NbCo7 [Fm-3m, #225] was studied in LDA, where its density of electronic states g(E) within roughly 0.4 eV on either side of the Fermi level equals 1.408 states/eV per atom, its spin polarization ratio near the Fermi energy equals -30.11 % and its largest local spin magnetic moment μ_spin equals 1.545 μ_B.
A (11-20) film of PtB (about 9 Å thick) was studied in r²SCAN, where its density of electronic states g(E) within roughly 0.2 eV on either side of the Fermi level equals 0.265 states/eV per atom.
Within vdW-DF2, La2Rh2Ga [Cmce, #64] (remark: doubtful: it includes the strain energy of another functional's geometry) is found to have an E_f of -0.75 eV atom⁻¹.
A neutral Sc vacancy (site 2 of 4) in YSc4AlN6 [Pm] (24-atom cell, from the pure elements) was studied in r²SCAN, where its energy of formation equals 9.85 eV.
the SrAg2SeTe (11-20) surface [P3m1, #156] (thickness t = 4.5 Å) was studied in HSE06, where its computed lowest direct band-gap energy E_dir equals 2.256 eV.
Within RS-DDH, chalcopyrite CuBSe2 is found to have a computed largest energy gap near the Fermi level of 2.217 eV and a computed electronic gap between occupied and empty levels of 2.217 eV.
the InRhO3 (100) surface [Pnma, #62] (thickness t = 8.1 Å) was studied in HISS, where its computed lowest direct band-gap energy E_dir equals 2.724 eV.
Within PBEsol, the KCaAs (100) surface [P4/nmm, #129] (thickness t = 10.1 Å) is found to have a computed lowest direct band-gap energy E_dir of 1.154 eV.
A V_{Mg}^0 center in Mg2Rh5CoB2 [P4/mbm, #127] (40-atom supercell, referenced to the pure elements) was studied in MACE-MPA-0 (machine-learned potential), where its energy of formation equals 2.78 eV.
A film with its surfaces parallel to the (11-20) planes of Hf2ZnN (thickness ≈ 10 Å, indices referred to the ordered cell, Mg substituted for the outermost Zn) was studied in HSE06, where its work function φ equals 3.44 eV.
Within PET-MAD-S 1.6 (machine-learned potential), Mg6In8Ga [R-3, #148] is found to have a VRH shear modulus G of 9.10 GPa, a Young's modulus (Voigt–Reuss–Hill average) of 25.43 GPa, an elastic stiffness constant C11 of 51.72 GPa, an elastic stiffness constant C12 of 31.36 GPa, an elastic stiffness constant C13 of 37.64 GPa and an elastic stiffness constant C33 of 54.26 GPa.
Within PBEsol, a (101) film of Mn3N2 (about 11 Å thick, with Co for the outermost Mn) (remark: doubtful) is found to have a density of electronic states g(E) within roughly 0.2 eV on either side of the Fermi level of 0.793 states/eV per atom, a spin polarization ratio near the Fermi energy of 7.06 % and a largest local spin magnetic moment μ_spin of 2.217 μ_B.
Within PBE0, an As_{N} center (3-fold site) in P4N6O [Pnnm, #58] (1/24 substitution) is found to have a computed largest energy gap near the Fermi level of 5.832 eV and a computed electronic gap between occupied and empty levels of 5.832 eV.
the Sr2AgGa (010) surface [Amm2, #38] (thickness t = 6.8 Å) was studied in HSE06, where its computed bandgap energy equals 0.00 eV.
A Nb_{Mo} center in Ti2Mo2Rh [I4/mmm, #139] (1/10 substitution) was studied in PBEsol, where its substitution energy equals 0.16 eV.
The (11-20) surface of La2CoAlO6 [R-3] (10.7 Å film) was studied in BLYP, where its conduction band minimum below the vacuum level equals 4.26 eV.